Within BEEF-vdW, CuSrGe3 in I4mm, #107 is found to have a formation energy of -0.3 eV/atom.

Within PET-OMat-S (machine-learned potential), Ga2Co3Ge2 in R-3m, #166 is found to have a formation energy of -0.2 eV/atom.

Within r2SCAN, SrTaO2 in C2/m is found to have a formation energy of -2.0 eV/atom.

ZrCu in Cm, #8 was studied in PBEsol, where its formation energy equals -0.1 eV/atom.

Ga2Al2NP3 in P3m1 was studied in RPA@r2SCAN, where its formation energy equals -0.6 eV/atom.

Within RPA@r2SCAN, Pb2BaP2O8 in R3m, #160 is found to have a formation energy of -2.4 eV/atom.

Within LDA, MoWNbS6 in P3m1, #156 is found to have a formation energy of -1.1 eV/atom.

Ta2CSeTe in P3m1, #156 was studied in vdW-DF-cx, where its formation energy equals -0.7 eV/atom.

Within RPA@r2SCAN, WMoSi2C4 in P3m1, #156 is found to have a formation energy of 0.2 eV/atom.

Within vdW-DF-cx, Cs2SnF2Br4 in C2/m is found to have a formation energy of -2.1 eV/atom.

ZrPdSb in Pnma was studied in PET-OMat-S (machine-learned potential), where its formation energy equals -0.7 eV/atom.

Within r2SCAN, AgCu3 in Pmmn, #59 is found to have a formation energy of 0.1 eV/atom.

Within HSE06, Ir2CaBa3O8 in P-3m1, #164 (remark: doubtful: it includes the strain energy of another functional's geometry) is found to have a formation energy of -1.8 eV/atom.

MgLaPt2Al2 in P-3m1 was studied in AM05 (remark: doubtful: it includes the strain energy of another functional's geometry), where its formation energy equals -0.9 eV/atom.

Within SevenNet-0 (machine-learned potential), AuRbC2 in P42/mmc, #131 is found to have a formation energy of 0.1 eV/atom.

Within PET-OMAD-S (machine-learned potential), AlTa5C2 in P-6m2, #187 is found to have a formation energy of -0.5 eV/atom.

Within PBEsol, UB2C in R-3m, #166 is found to have a formation energy of -0.4 eV/atom.

Within MACE-MPA-0 (machine-learned potential), Ni3WV3Si5 in R3m, #160 is found to have a formation energy of -0.1 eV/atom.

Within PBEsol, MnNaPO5 in P-1, #2 is found to have a formation energy of -2.1 eV/atom.

SnAuP in C2, #5 was studied in HSE06 (remark: doubtful: it includes the strain energy of another functional's geometry), where its formation energy equals -0.1 eV/atom.

Pb5CoGd in P4/mmm, #123 was studied in PBEsol, where its formation energy equals -0.1 eV/atom.

CrGeO3 in Pmma, #51 (spins ferromagnetic) was studied in LDA, where its formation energy equals -1.7 eV/atom.

Within PBEsol, Ga6Al2Lu in P6/mmm, #191 is found to have a formation energy of -0.1 eV/atom.

Within PBEsol, ScBa3O in Pm-3m, #221 is found to have a formation energy of -0.8 eV/atom.

PdAu5Ag4 in Cmmm was studied in HSE06, where its formation energy equals -0.1 eV/atom.

Within r2SCAN, MoHf2Cd in P4/mmm, #123 is found to have a formation energy of -0.1 eV/atom.

Sc2TiN3 in P-3m1 was studied in RPA@r2SCAN, where its formation energy equals -2.0 eV/atom.

Al4FeY2Ge2 in I4/mmm, #139 was studied in optPBE-vdW, where its formation energy equals -0.6 eV/atom.

Within LDA, HgCaAs in P63/mmc, #194 (remark: doubtful: it includes the strain energy of another functional's geometry) is found to have a formation energy of -0.6 eV/atom.

Within LDA, GaNi2Mg in P42/mmc, #131 (remark: doubtful: it includes the strain energy of another functional's geometry) is found to have a formation energy of -0.3 eV/atom.

Mg2GeSn3O6 in Cm, #8 was studied in r2SCAN+D3(BJ) (remark: doubtful: it includes the strain energy of another functional's geometry), where its formation energy equals -1.8 eV/atom.

Mg3Zn2S2Te3 in Imm2 was studied in PET-MAD-S 1.6 (machine-learned potential), where its formation energy equals -1.0 eV/atom.